Simulation summary

Q: What does HSE06 ΔSCF on r2SCAN geometries give for an O atom (of a hydroxyl; neighbours Zn at 2.04 Å (which has 5 O), In at 2.22 Å (6 O); H at 0.972 Å; 0.97 Å from the defect) at interstitial H (charge +1; as a hydroxyl; nearest metals Zn at 2.5 Å, Ga at 2.6 Å, In at 2.6 Å, Zn at 2.9 Å and In at 3.1 Å) in amorphous InGaZnO4 (cooled at 270 K/ps) (remark: a learned potential made the glass; without the cell's charged background, about 0.2 eV higher per unit of positive charge)?
A: The oxygen 1s core-level binding energy minus its mean value in the film without defects is 0.85 eV.

Q: What does HSE06 ΔSCF on r2SCAN geometries give for a Vac_O-Vac_Si pair in quartz (SiO2) (space group P3221, no. 154) (charge -2, atom: O with 1 Si at 1.54 Å, 1.8 Å from the defect) (remark: such values missed their lab check)?
A: The ΔBE(O 1s) vs. defect-free bulk is -5.53 eV.

Q: What does PBEsol ΔSCF on r2SCAN geometries give for a Mg_Zn-Si_Zn pair in O1 Zn1 (charge +2, atom: O with 1 Si at 1.67 Å, 1 Mg at 2.06 Å and 2 Zn at 2.15 Å, 1.7 Å from the defect) (remark: such values missed their lab check)?
A: The ΔBE(O 1s) vs. defect-free bulk is 2.03 eV.